(111) cleavage with Zr replacing Ir atoms at the fracture plane in Ir (Fm-3m, #225) (3.91 Zr per nm² or 1 per 4 primitive cells of the plane, neutral cell, cut between atomic planes 2.22 Å apart) was studied in r2SCAN+rVV10 on r2SCAN geometries (remark: the same calculation in r2SCAN missed its lab check), where its change in relaxed cleavage energy per zirconium atom (energy of segregation from the crystal to the cleaved surface, negative means embrittlement) equals -0.42 eV and its change in relaxed work of separation ΔW_sep/W_sep,0 relative to the pure crystal equals -4.5 %.